Calculated properties

Formula & Space group & Case & Theory & Electrons' deformation potential [eV] \\
\hline
hexagonal Ba$_3$GaN$_3$ (barium gallium nitride) & No. 176 & temperature: 900, bands: hse06, carriers: electrons, doping: 19 & strained cells' levels (r2SCAN, without spin-orbit coupling) & 1.2 \\
orthorhombic HgAsP & No. 33 & temperature: 900, bands: hse06, carriers: electrons, doping: 19 & strained cells' levels (r2SCAN, without spin-orbit coupling) & 3.6 \\
Na6LaBi3 & R-3m & temperature: 900, bands: hse06, carriers: electrons, doping: 19 & strained cells' levels (r2SCAN, without spin-orbit coupling) & 1.2 \\
CdSbP & P4122 & temperature: 600, bands: hse06, carriers: electrons, doping: 19 & strained cells' levels (r2SCAN, without spin-orbit coupling) & 3.4 \\
monoclinic antimony telluride & No. 12 & temperature: 600, bands: hse06, carriers: electrons, doping: 19 & strained cells' levels (r2SCAN, without spin-orbit coupling) & 1.3 \\
orthorhombic ordered KAs$_{0.5}$P$_{0.5}$ & No. 19 & temperature: 600, bands: hse06, carriers: electrons, doping: 19 & strained cells' levels (r2SCAN, without spin-orbit coupling) & 1.7 \\
MoTe2 & R-3m & temperature: 600, bands: hse06, carriers: electrons, doping: 19 & strained cells' levels (r2SCAN, without spin-orbit coupling) & 1.7 \\
Ge2As2Se & Cmc21 & temperature: 600, bands: hse06, carriers: electrons, doping: 19 & strained cells' levels (r2SCAN, without spin-orbit coupling) & 1.5 \\
tetragonal CuGaSnTe$_4$ (copper gallium tin telluride) & No. 82 & temperature: 600, bands: hse06, carriers: electrons, doping: 19 & strained cells' levels (r2SCAN, without spin-orbit coupling) & 1.1 \\
cubic Ag$_3$Sn$_5$P$_6$ (silver tin phosphide) & No. 217 & temperature: 900, bands: hse06, carriers: electrons, doping: 19 & strained cells' levels (r2SCAN, without spin-orbit coupling) & 2.1 \\
cubic Zn$_3$As$_2$Se$_6$ & No. 217 & temperature: 900, bands: hse06, carriers: electrons, doping: 19 & strained cells' levels (r2SCAN, without spin-orbit coupling) & 2.3 \\
tetragonal BeCu$_2$GeTe$_4$ & No. 82 & - & strained cells' levels (r2SCAN, without spin-orbit coupling) & 3.9 \\
CuAuSiTe3 & P21 & temperature: 600, bands: hse06, carriers: electrons, doping: 19 & strained cells' levels (r2SCAN, without spin-orbit coupling) & 6.2 \\
trigonal HgSe$_4$ (mercury selenide) & No. 152 & temperature: 600, bands: hse06, carriers: electrons, doping: 19 & strained cells' levels (r2SCAN, without spin-orbit coupling) & 0.9 \\
rhombohedral Mg$_7$Sn$_2$Sb$_2$ (magnesium tin antimonide) & No. 166 & temperature: 300, bands: hse06, carriers: electrons, doping: 19 & strained cells' levels (r2SCAN, without spin-orbit coupling) & 2.8 \\
trigonal ZnCuLuAsP & No. 156 & temperature: 900, bands: hse06, carriers: electrons, doping: 19 & strained cells' levels (r2SCAN, without spin-orbit coupling) & 1.6 \\